{"formula": "Mn3 O6 W1", "sg": "#148", "xc": "r2SCAN+U", "bulk modulus B0 [GPa]": 138}